PBEsol gives thallium palladium oxide (TlPdO2) in Imma a formation enthalpy of -0.63 eV atom⁻¹.

r2SCAN predicts that a (010) slab of cesium palladium rhodium oxide (CsPd2Rh2O8) in P21/m has a surface energy σ of 0.20 J m⁻².